an isolated pair of neutral V and Ga atoms (lowest electronic state found, spin-unrestricted) was studied in scalar-relativistic MP2 (remark: unlike r2SCAN's), where its difference between the numbers of majority- and minority-spin electrons at 0.35 Å equals 0.00, its difference between the numbers of majority- and minority-spin electrons at 1 Å equals 0.00, its difference between the numbers of majority- and minority-spin electrons at 1.1 Å equals 0.00, its difference between the numbers of majority- and minority-spin electrons at 1.2 Å equals 0.00, its difference between the numbers of majority- and minority-spin electrons at 1.3 Å equals 0.00 and its difference between the numbers of majority- and minority-spin electrons at 1.4 Å equals 0.00. Within rev-vdW-DF2//r²SCAN+rVV10, the reaction O-[C4H12NSi]* + MoOF4 → O-MoOF3* + [C4H12NSi]F at a full inhibitor layer of bis(dimethylamino)dimethylsilane (bound by SiMe2(NMe2)2 + H* → SiC4H12N* + C2H7N; 2.1 per nm²), less one molecule per cell, on amorphous SiO2 surface with an OH density of 4.1 nm⁻² (1.45 nm² cell) (remark: not checked against measurements; an unconfirmed saddle; one patch of a glass that a learned potential made; the reference layer relaxed to a lower form; the slab has a lower form) is found to have a TS energy relative to separated reactants of 0.62 eV.